With ωB97M-V/SMD//B3LYP-D4, we obtain for the aqueous cleavage of the Si-N bond of SiF3-N(SiH3)2 (a cluster model of silicon nitride) by water (1 further explicit water, in pure water, associative path) (remark: this method missed its lab check; ωB97M-V's Si-N barriers are far below those from measured etch rates) a ΔE‡_elec(gas) contribution to ΔG‡ (25 °C) of 55.9 kJ mol⁻¹, a continuum solvation contribution to the Gibbs energy of activation at 25 °C of -49.7 kJ mol⁻¹, a ZPE contribution to ΔG‡ at 25 °C of 8.9 kJ mol⁻¹, a thermal enthalpy term in the activation free energy at 25 °C of -7.4 kJ mol⁻¹ and a ΔG‡ − ΔH‡ at 25 °C (entropic term, −TΔS‡) of 54.4 kJ mol⁻¹.

With RPBE, we obtain for Al1 Co1 in Pm-3m, no. 221 (under uniaxial compression along [110], all other stress components relaxed) (remark: not checked against measurements) an ideal compressive strength (first maximum of the true stress) of 25.0 GPa and a compressive strain (L_0 − L)/L_0 at the stress peak of 12 %.